Within DFT (r2SCAN), a trigonal CuZnAs(0001) slab (P-3m1, #164) (14.4 Å film) is found to have a work function of 5.2 eV.
Within DFT (r2SCAN), an orthorhombic TaPd2(010) slab (Immm, #71) (9.6 Å film) is found to have a work function of 4.5 eV.
a tetragonal V3Ag2(110) slab (I4/mmm, #139) (8.5 Å film) was studied in r2SCAN+SOC, where its work function equals 4.4 eV.
a monoclinic NbRh(001) slab (P2/m, #10) (18.0 Å film) was studied in OFR2, where its work function equals 4.4 eV.
a rhombohedral LiRuO3(11-20) slab (R-3c, #167) (10.1 Å film) was studied in DFT (PBEsol), where its work function equals 5.6 eV.
a trigonal Zr2NbCN2(11-20) slab (P-3m1, #164) (9.6 Å film) was studied in DFT (PBEsol), where its work function equals 3.1 eV.
a tetragonal Ti3FeRh2(101) slab (P4/mmm, #123) (5.6 Å film) was studied in hybrid DFT (HSE06), where its work function equals 3.5 eV.
a tetragonal Ca4SnP(101) slab (P4/mmm, #123) (8.2 Å film) was studied in hybrid DFT (HSE06), where its work function equals 1.9 eV.
Within DFT-LDA, a tetragonal InAl8(100) slab (I4/mmm, #139) (8.8 Å film) is found to have a work function of 4.0 eV.
The (11-20) surface of HfTiNi2Si2 (R3m) (9.9 Å film) was studied in DFT (PBEsol), where its work function equals 4.1 eV.
Within r2SCAN+D3(BJ)-ATM, the (100) surface of Ta2Ru5As (Pbam) (10.8 Å film) is found to have a work function of 4.2 eV.
A (001) surface slab of ZrGe3 (about 10 Å thick, with Hf for the outermost Zr) was studied in DFT (r2SCAN), where its work function equals 4.4 eV.
The (110) surface of Co3Pt5 (P4/mmm) (3.8 Å film) was studied in BEEF-vdW, where its work function equals 5.5 eV.
Within DFT (PBEsol), a (110) surface slab of SnSe (about 8 Å thick, with Te for the outermost Se) (remark: doubtful) is found to have a work function of 4.0 eV.
The (110) surface of tetrataenite (FeNi) (5.2 Å film) was studied in DFT (PBEsol), where its work function equals 4.8 eV.
Within DFT-LDA, the (010) surface of MnFe2Ni3 (Amm2) (6.9 Å film) is found to have a work function of 4.5 eV.
The (100) surface of YCo2Si2 (I4/mmm) (5.7 Å film) was studied in vdW-DF3-opt2, where its work function equals 4.4 eV.
A (10-10) surface slab of Y2RhGa3 (about 14 Å thick (on the ordered crystal's own axes), with Al for the outermost Ga) was studied in HSEsol, where its work function equals 3.2 eV.
a rhombohedral Sc4Ag2CuAl(11-20) slab (R-3m, #166) (4.7 Å film) was studied in hybrid DFT (HSE06), where its work function equals 3.7 eV.
Within HISS, an orthorhombic Ir2NiCu2Al5(010) slab (Amm2, #38) (8.3 Å film) is found to have a work function of 4.9 eV.
Within HSEsol+SOC, a (100) surface slab of W5Mo4 (about 9 Å thick, with Co for the outermost W) is found to have a work function of 4.3 eV.
The (101) surface of La3V2N6 (I4/mmm) (11.4 Å film) was studied in DFT (PBEsol), where its work function equals 3.2 eV.
Within DFT (r2SCAN), a (100) surface slab of YMn2GeSi (about 8 Å thick, with Cr for the outermost Mn) (remark: doubtful) is found to have a work function of 4.2 eV.
A (11-20) surface slab of Zr3C (about 8 Å thick, with Ta for the outermost Zr) was studied in hybrid DFT (HSE06), where its work function equals 3.5 eV.